Simulation summary

The band of the torsion of SeH bonded to Hf (one mode per cell) at the reacting site after the step O-HfCl3* + H2Se → O-HfCl2(SeH)* + HCl (earlier: HfCl4 binds at O-H and loses Cl as HCl) on low-cristobalite SiO$_{2}$(101) (single-silanol coverage: 4.9 nm⁻²) (cell covering 1.6 square nanometres) was studied in HSE06-D3(BJ) (remark: not checked against measurements; the product may have lower forms; less sure, as it couples to atoms that were held), where its surface-normal component of the infrared intensity per cell equals 0.0 km/mol.